Calculated properties

According to r²SCAN, YPtGe2 [Immm, no. 71] (r2SCAN structure, axes a < b < c) has an average Fermi velocity of 6.19 ×10⁵ m/s.